DFT results

Within CCSD(T)//PBE0-D3(BJ), the gas-phase reaction Hf(OEt)4 + H2O → Hf(OH)(OEt)3 + EtOH (remark: not checked against measurements) is found to have an enthalpy change of the reaction at 298 K of 13.5 kJ/mol.
the gas-phase reaction Nb(NMe2)5 + SiH4 → NbH(NMe2)4 + SiH3(NMe2) was studied in PBE0-D3(BJ) (remark: not checked against measurements), where its enthalpy change of the reaction at 298 K equals 14.3 kJ/mol and its reaction entropy at 298 K and 1 bar equals 70 J/(mol K).
the gas-phase conversion of GaF3 to Ga(SiHCl2)F2 via silylation by SiH2Cl2 with release of HF was studied in PW6B95-D3(BJ)//ωB97X-D3(BJ) (remark: not checked against measurements), where its ΔH of reaction at 298 K equals 41.3 kJ/mol.
Within r²SCAN-D4//ωB97X-D3(BJ), the gas-phase protolysis Si(CH3)3(N(CH3)2) + CH3OH → Si(CH3)2(N(CH3)2)(OCH3) + CH4 is found to have a ΔH of reaction at 298 K of -123.5 kJ/mol.
Within PBE0-D3(BJ)//ωB97X-D3(BJ), the gas-phase abstraction Ni(acac)2 + OH → Ni(CH3C(O)CHC(CH2)O)(acac) + H2O (acac: acetylacetonate) (remark: the same calculation in ωB97M-V missed its lab check on transition metals' reaction enthalpies; a ground state's spin is unsure) is found to have a ΔH of reaction at 298 K of -100.0 kJ/mol.
the gas-phase reaction ScEt3 + NH3 → ScEt2(NH2) + C2H6 was studied in PBE0-D3(BJ) (remark: not checked against measurements), where its enthalpy change of the reaction at 298 K equals -121.3 kJ/mol and its reaction entropy at 298 K and 1 bar equals -5 J/(mol K).
Within PBE0-D3(BJ)//ωB97X-D3(BJ), the gas-phase reaction MoO2Br2 + SiH(OSiH3)3 → MoO2(Si(OSiH3)3)Br + HBr (second reactant: a molecular model of a hydride; surface modeled: silica) (remark: not checked against measurements; a species has a lower, rearranged form) is found to have a ΔH of reaction at 298 K of 118.1 kJ/mol.
Within PBE0-D3(BJ)//ωB97X-D3(BJ), the gas-phase protolysis RuCp2 + HCl → RuCpCl + CpH (remark: the same calculation in ωB97M-V missed its lab check on transition metals' reaction enthalpies) is found to have a ΔH of reaction at 298 K of 194.3 kJ/mol.
Within optB88-vdW//PBE0-D3(BJ), the gas-phase reaction HfCp2Cl2 → HfCp2Cl + Cl (remark: not checked against measurements) is found to have a molar reaction enthalpy at 298 K of 445.2 kJ/mol.
Within r²SCAN-D4//ωB97X-D3(BJ), AlH(CH3)2 + H2O2 → Al(CH3)2(OOH) + H2 (gas-phase protonolysis) is found to have a ΔH of reaction at 298 K of -154.3 kJ/mol.
the gas-phase reaction Ir(allyl)(chd) + H2 → IrH(chd) + propene (chd: 1,3-cyclohexadiene) was studied in ωB97M(2)//PBE0-D3(BJ) (remark: not checked against measurements), where its enthalpy change of the reaction at 298 K equals 115.5 kJ/mol.
Within PW6B95-D3(BJ)//ωB97X-D3(BJ), the gas-phase reaction Mo(MeCp)(CO)2(NO) + Si(NH2)4 → Mo(NH2)(CO)2(NO) + Si(NH2)3(cyclo[C(CH3)CHCHCHCH]) (second reactant: a molecular model of an amino group; surface modeled: silicon nitride) (remark: not checked against measurements) is found to have a ΔH of reaction at 298 K of 274.6 kJ/mol.
Within PBE0-D3(BJ)//ωB97X-D3(BJ), the gas-phase reaction Hf(CH3O)(MeCp)2(CH3) + cyclo[NHSiH2NHSiH2] → Hf(NHSiH2NHSiH2CH3)(CH3O)(MeCp)2 (second reactant: a molecular model of a silazane ring of two Si; surface modeled: silicon nitride) (remark: not checked against measurements; a structure keeps a stray imaginary mode) is found to have a ΔH of reaction at 298 K of -142.9 kJ/mol.
the gas-phase reaction CHF3 → CF2 + HF was studied in rev-vdW-DF2//PBE0-D3(BJ) (remark: not checked against measurements), where its molar reaction enthalpy at 298 K equals 233.0 kJ/mol.
Within ωB97M-V//ωB97X-D3(BJ), the gas-phase reaction Ru(EtCp)2 + Si(NH2)4 → Ru(NHSi(NH2)3)(EtCp) + EtCpH (second reactant: a molecular model of an amino group; surface modeled: silicon nitride; EtCpH: 1-ethylcyclopentadiene) (remark: not checked against measurements; the new group bends back onto the metal, which a surface may not allow) is found to have a ΔH of reaction at 298 K of 208.3 kJ/mol, a free enthalpy of reaction Δ_rG at 100 °C and 1 bar of 194.1 kJ/mol, a free enthalpy of reaction Δ_rG at 200 °C and 1 bar of 191.0 kJ/mol, a free enthalpy of reaction Δ_rG at 300 °C and 1 bar of 188.2 kJ/mol and a free enthalpy of reaction Δ_rG at 400 °C and 1 bar of 185.4 kJ/mol.
Within ωB97M-V//ωB97X-D3(BJ), the gas-phase reaction MoCp2 + SiH3OH → MoH(OSiH3)Cp2 (second reactant: a molecular model of a lone silanol, in its smallest model; surface modeled: silica) (remark: not checked against measurements) is found to have a ΔH of reaction at 298 K of -99.5 kJ/mol, a free enthalpy of reaction Δ_rG at 100 °C and 1 bar of -23.1 kJ/mol, a free enthalpy of reaction Δ_rG at 200 °C and 1 bar of -2.8 kJ/mol, a free enthalpy of reaction Δ_rG at 300 °C and 1 bar of 17.3 kJ/mol and a free enthalpy of reaction Δ_rG at 400 °C and 1 bar of 37.3 kJ/mol.
gas-phase ligand exchange between TiBr4 and Al(CH3)3 to form Ti(CH3)Br3 and Al(CH3)2Br was studied in r²SCAN-D4//ωB97X-D3(BJ) (remark: not checked against measurements), where its ΔH of reaction at 298 K equals -6.4 kJ/mol.
the gas-phase reaction AsF3 + NH3 → AsF2(NH2) + HF was studied in PBE0-D3(BJ) (remark: not checked against measurements), where its enthalpy change of the reaction at 298 K equals 39.7 kJ/mol and its reaction entropy at 298 K and 1 bar equals 9 J/(mol K).
the vapor-phase conversion of PtCl2(CO) into Pt(C2H5)Cl2I(CO) via CH3CH2I oxidative addition was studied in r²SCAN-D4//ωB97X-D3(BJ) (remark: the same calculation in ωB97M-V missed its lab check on transition metals' reaction enthalpies), where its ΔH of reaction at 298 K equals -89.2 kJ/mol.
Within PBE0-D3(BJ), the gas-phase reaction CH3NHCCH → CHCNH + CH3 is found to have a molar reaction enthalpy at 298 K of 268.5 kJ/mol and a reaction entropy at 298 K and 1 bar of 153 J/(mol K).
the gas-phase reaction Sn(OtBu)4 + H2O → Sn(OH)(OtBu)3 + tBuOH was studied in ωB97M(2)//PBE0-D3(BJ) (remark: not checked against measurements), where its enthalpy change of the reaction at 298 K equals 12.2 kJ/mol.
the gas-phase reaction Co(iPr-amd)2 + NH3 → Co(NH2)(iPr-amd) + HiPr-amd (iPr-amd: N,N'-diisopropylacetamidinato) was studied in r²SCAN-D4//PBE0-D3(BJ) (remark: not checked against measurements), where its enthalpy change of the reaction at 298 K equals 91.6 kJ/mol.
Within r²SCAN-D4//PBE0-D3(BJ), the gas-phase reaction SnMe3(vinyl) → SnHMe3 + C2H2 (remark: not checked against measurements) is found to have an enthalpy change of the reaction at 298 K of 167.2 kJ/mol.
the gas-phase reaction ZnH(OH) → Zn + H2O was studied in ωB97M(2)//PBE0-D3(BJ) (remark: not checked against measurements), where its enthalpy change of the reaction at 298 K equals 32.6 kJ/mol.
Within PW6B95-D3(BJ)//ωB97X-D3(BJ), the gas-phase oxidative addition IrCp(CO) + SiH2Cl2 → IrH(SiHCl2)Cp(CO) (remark: the same calculation in ωB97M-V missed its lab check on transition metals' reaction enthalpies; strong spin-orbit coupling is left out) is found to have a ΔH of reaction at 298 K of -314.1 kJ/mol.
the gas-phase reaction Mo(CO)5 + HOSiH2OSiH2OH → MoH(OSiH2OSiH2OH)(CO)5 (second reactant: a molecular model of a pair of neighbouring silanols; surface modeled: silica) was studied in ωB97M-V//ωB97X-D3(BJ) (remark: not checked against measurements; the product's new H bridges the metal and a ligand's carbon), where its ΔH of reaction at 298 K equals 6.9 kJ/mol, its free enthalpy of reaction Δ_rG at 100 °C and 1 bar equals 75.6 kJ/mol, its free enthalpy of reaction Δ_rG at 200 °C and 1 bar equals 94.8 kJ/mol, its free enthalpy of reaction Δ_rG at 300 °C and 1 bar equals 113.9 kJ/mol and its free enthalpy of reaction Δ_rG at 400 °C and 1 bar equals 132.9 kJ/mol.
gas-phase ligand exchange between WCl5 and SiH(CH3)3 to form WHCl4 and SiCl(CH3)3 was studied in CCSD(T)//ωB97X-D3(BJ) (remark: not checked against measurements; strong spin-orbit coupling is left out), where its ΔH of reaction at 298 K equals -29.1 kJ/mol.
Within PW6B95-D3(BJ)//ωB97X-D3(BJ), the gas-phase reaction MoOF4 + SiH3OH → MoO(OSiH3)F3 + HF (second reactant: a molecular model of a lone silanol, in its smallest model; surface modeled: silica) (remark: not checked against measurements) is found to have a ΔH of reaction at 298 K of -5.4 kJ/mol.
the gas-phase reaction Ru(CH2CHCH2)2(cod) → Ru(CH2CHCH2)2 + cod (cod: 1,5-cyclooctadiene) was studied in ωB97M(2)//PBE0-D3(BJ) (remark: not checked against measurements; far from the other functionals; a ground state's spin is unsure), where its molar reaction enthalpy at 298 K equals 277.6 kJ/mol.
the gas-phase reaction Si(OCH3)3(CH2CH2CH3) + cyclo[NHSiH2NHSiH2] → Si(OCH3)2(CH2CH2CH3)(cyclo[NSiH2NHSiH2]) + CH3OH (second reactant: a molecular model of a silazane ring of two Si; surface modeled: silicon nitride) was studied in PW6B95-D3(BJ)//ωB97X-D3(BJ) (remark: not checked against measurements; a structure keeps a stray imaginary mode), where its ΔH of reaction at 298 K equals 13.9 kJ/mol.
the gas-phase reaction Al(C2H5)2(hfac) → Al(C2H5)(hfac) + C2H5 (hfac: hexafluoroacetylacetonate) was studied in ωB97M-V//PBE0-D3(BJ) (remark: not checked against measurements), where its molar reaction enthalpy at 298 K equals 236.6 kJ/mol.
Within PW6B95-D3(BJ)//ωB97X-D3(BJ), ScCl3 + HCOOH → Sc(HCOO)Cl2 + HCl (gas-phase protonolysis) (remark: the same calculation in ωB97M-V missed its lab check on transition metals' reaction enthalpies) is found to have a ΔH of reaction at 298 K of -54.8 kJ/mol.